1. C2 In1 Sn1 Y4 (P-6m2), Ge_In defect, 1 in 4: DFT-PBEsol (remark: doubtful) energy of substitution -0.25 eV
2. Ge4 Ni4 Pd3 (Imm2), Al_Ge defect (9-fold site), 1 in 12: DFT-PBEsol energy of substitution -0.60 eV
3. scheelite-type ZrSiO4, Se_Si defect, 1 in 4: r2SCAN+D3(BJ)-ATM energy of substitution 8.59 eV
4. Sc5Si3 (P63/mcm), Rh substituting for Sc (8-fold site), 1 in 20: DFT-HSE06 (remark: doubtful: it includes the strain energy of another functional's geometry) energy of substitution 0.09 eV
5. α-quartz GeO2, Ir_Ge defect, 1 in 9: rSCAN (remark: doubtful: it includes the strain energy of another functional's geometry) energy of substitution 6.14 eV
6. Pt7 Ti1 (C2/m), Nb_Ti defect, 1 in 4: SOGGA11 (remark: doubtful: it includes the strain energy of another functional's geometry) energy of substitution 0.79 eV
7. Sn9 Sr1 Y2 (P4/mmm), Sc_Y defect, 1 in 4: rev-vdW-DF2 (remark: doubtful: it includes the strain energy of another functional's geometry) energy of substitution 0.68 eV
8. Nb4IrPd3Si4 (Pm), Ge substituting for Si (site 4 of 4), 1 in 8: optB88-vdW (remark: doubtful: it includes the strain energy of another functional's geometry) energy of substitution 0.86 eV
9. Cu1 Ga1 Hf1 Pd1 (F-43m), Mo_Hf defect, 1 in 8: PET-OMat-S (machine-learned potential) energy of substitution 2.37 eV
10. Ge3 I5 La6 (P-1), Se_I defect (site 2 of 3), 1 in 10: PET-MAD-S 1.6 (machine-learned potential) energy of substitution 0.07 eV
11. GaBiO4 (Cmmm), Cl substituting for O (next to 1 Bi and 2 Ga), 1 in 16: DFT-r2SCAN (remark: doubtful: two programs disagree under PBEsol) energy of substitution 1.37 eV
12. Mg2 Si1 (Fm-3m), Bi_Si defect, 1 in 16: DFT-HSE06 (remark: doubtful) energy of substitution 0.17 eV
13. In1 Sb1 (P3m1), Te_Sb defect, 1 in 18: PET-OMAD-S (machine-learned potential) energy of substitution -0.47 eV
14. epsilon-InSe (P-6m2), Rh_In defect (site 2 of 2), 1 in 16: rVV10 (remark: doubtful) energy of substitution 1.78 eV
15. Al2 Ga3 P3 Sb2 (R3m), S_Sb defect (next to 4 Ga), 1 in 8: DFT (LDA) (remark: doubtful: it includes the strain energy of another functional's geometry) energy of substitution -0.67 eV
16. Ni4 U1 Zn1 (F-43m), Hf_U defect, 1 in 4: DFT-PBEsol energy of substitution -1.23 eV